RhAuSn2 (P-3m1), Ru substituting for Rh, 1 in 9 / HSE06 hybrid DFT (remark: doubtful: it includes the strain energy of another functional's geometry) / substitution energy 1.15 eV